Computed values

Task: estimate the DFT (PBE) result for Pd$_3$Pt in Pm$\bar{3}$m, no. 221 (cell parameters taken from Fe$_3$Pt).
Answer: mean distance to the nearest neighbour 2.641 Å and mean distance from the Pd site to its 12 nearest neighbours 2.641 Å